DFT results

Within PBE, Ba₂LaNbO₆ (C2/m, #12) (-1% equibiaxial strain in (100)) is found to have a d_max from Ba to its first coordination shell of 2.836 angstrom and an out-of-plane strain normal to (100) of 0.728 %.

Ba2Sn (Pnma) (+4.5% uniaxial strain along [001]) was studied in PBE, where its d_max from Ba to its first coordination shell equals 3.717 angstrom and its average strain perpendicular to the loading direction equals -1.404 %.

Within PBE, Ba2SrTi3O9 (Pmm2) (+2% uniaxial strain along [010]) is found to have a d_max from Ba to its first coordination shell of 2.987 angstrom and an average strain perpendicular to the loading direction of -0.787 %.

Within PBE, BaO₆SrTi₂ (Amm2, #38) (+1.5% equibiaxial strain in (001)) is found to have a d_max from Ba to its first coordination shell of 2.950 angstrom and an out-of-plane strain normal to (001) of -0.736 %.

Within r2SCAN, BaO₆PbZr₂ (Pmm2, #25) (+3% equibiaxial strain in (001)) is found to have a d_max from Ba to its first coordination shell of 3.126 angstrom and an out-of-plane strain normal to (001) of -1.876 %.

orthorhombic BaH₂ (+2.4% [100] uniaxial strain) was studied in PBEsol, where its d_max from Ba to its first coordination shell equals 2.936 angstrom and its average strain perpendicular to the loading direction equals -0.510 %.

Within PBEsol, orthorhombic perovskite BaO₃Ti (+0.75% equibiaxial strain in (010)) is found to have a d_max from Ba to its first coordination shell of 2.946 angstrom and an out-of-plane strain normal to (010) of -0.323 %.

Within PBE, BaNi₂P₂ (I4/mmm, #139) (+2% equibiaxial strain in (001)) (remark: doubtful) is found to have a d_max from Ba to its first coordination shell of 4.033 angstrom.

BaCsI₃ (Pnma, #62) was studied in r2SCAN, where its d_max from Ba to its first coordination shell equals 3.697 angstrom.

Within PBE, Ba2TiSnO6 (Pmm2) (-1.2% biaxial strain in the (100) plane) is found to have a d_max from Ba to its first coordination shell of 2.981 angstrom and an out-of-plane strain normal to (100) of 0.813 %.

Ba3Ti2SnO9 (Cmmm) was studied in r2SCAN, where its d_max from Ba to its first coordination shell equals 2.901 angstrom.

BaGa₈Sr (C2/m, #12) (+1% [100] uniaxial strain) was studied in PBE, where its d_max from Ba to its first coordination shell equals 3.598 angstrom and its average strain perpendicular to the loading direction equals -0.339 %.

Within PBE, Ba3SrBi2 (Immm) is found to have a d_max from Ba to its first coordination shell of 4.664 angstrom.

BaCCo₂N (Fmmm, #69) was studied in PBEsol, where its d_max from Ba to its first coordination shell equals 3.278 angstrom.

Within PBEsol, orthorhombic Ba₂O₄Si (at 4 gigapascals) is found to have a d_max from Ba to its first coordination shell of 2.812 angstrom and a ΔV/V of -4.455 %.

Within PBEsol, AuBa₂S₄Sb (Pmmm, #47) (at 1 gigapascals) is found to have a d_max from Ba to its first coordination shell of 3.303 angstrom and a ΔV/V of -2.700 %.

Within PBE, AlBa₄FeNb₂O₁₂ (Amm2, #38) (+3% [010] uniaxial strain) (remark: doubtful) is found to have a d_max from Ba to its first coordination shell of 3.047 angstrom.

Within PBE, BaSi (Cmcm, #63) (at 1 gigapascals) is found to have a d_max from Ba to its first coordination shell of 4.170 angstrom and a ΔV/V of -2.839 %.

Within r2SCAN, Ba4Hf3ZrS12 (P-1) (-2% uniaxial strain along [001]) is found to have a d_max from Ba to its first coordination shell of 3.455 angstrom and an average strain perpendicular to the loading direction of 0.540 %.

Within PBE, BaBiMnPb (Imm2, #44) is found to have a d_max from Ba to its first coordination shell of 4.063 angstrom.

Ba₃Cd₂Sb₄ (C2/m, #12) (+1% [010] uniaxial strain) was studied in PBE, where its d_max from Ba to its first coordination shell equals 3.828 angstrom and its average strain perpendicular to the loading direction equals -0.346 %.

Within PBE, BaCaO₆Ti₂ (Amm2, #38) (-1% equibiaxial strain in (001)) is found to have a d_max from Ba to its first coordination shell of 2.970 angstrom and an out-of-plane strain normal to (001) of 0.651 %.

Within r2SCAN, BaCoF₄ (Cmc2₁, #36) (+1% equibiaxial strain in (001)) is found to have a d_max from Ba to its first coordination shell of 2.833 angstrom and an out-of-plane strain normal to (001) of -1.183 %.

Within LDA, Ba₂InSbSe₅ (Cmc2₁, #36) (+3% equibiaxial strain in (001)) is found to have a d_max from Ba to its first coordination shell of 3.609 angstrom and an out-of-plane strain normal to (001) of -3.158 %.